First-principles data

| compound | symmetry | theory | remark | energy relative to the composition-weighted average of NiTiO<sub>3</sub> and NiHfO<sub>3</sub> in their R-3 forms [meV/atom] |
|---|---|---|---|---|
| TiHfNi<sub>2</sub>O<sub>6</sub> | #146 | r2SCAN0 | doubtful: it includes the strain energy of another functional's geometry | 1.954 |